When a surface Hf atom (bonded to 5 F and 2 O, and to Cl of the adsorbate; 1.0 Å below the adsorbate-free surface's top heavy atom) beside intact adsorbed TaCl5 on HfO<sub>2</sub>(-111) (monoclinic, fluorinated, F coverage 18.3 nm⁻²) (coverage 0.76 per nm²) is calculated with HSE06 ΔSCF on r2SCAN+rVV10 geometries (remark: its lab check passed, but had no case like this; the surface is metastable, as it has a lower form; partly dissociated, with a bond stretched by over 18%; its calibration, in a metal, may not carry over; a bond of the surface opens; less sure, as electrons probably drifted into a level that the hole pulls down; less sure for a transition metal in a compound), the binding energy E<sub>b</sub> of the hafnium 4f7/2 level with respect to the vacuum level of the surface without adsorbates (calibrated to one measured line) is 25.91 eV.
When a Hf atom (in C4H12HfN2; bonded to 2 N, and to 4 O of the surface) of the adsorbed product of the step O-H* + O-Hf(NMe2)3* → (O)2Hf(NMe2)2* + HNMe2 (earlier: Hf(NMe2)4 binds at O-H and loses NMe2 as HNMe2) on ZrO<sub>2</sub>(-111) (monoclinic, hydroxylated, bridging OH at 4.5 nm⁻²) (coverage 0.75 per nm²) is calculated with HSE06 ΔSCF on r2SCAN+rVV10 geometries (remark: its lab check passed, but had no case like this; its calibration, in a metal, may not carry over; the product may have lower forms; less sure for a transition metal in a compound), the binding energy E<sub>b</sub> of the hafnium 4f7/2 level with respect to the vacuum level of the surface without adsorbates (calibrated to one measured line) is 19.89 eV.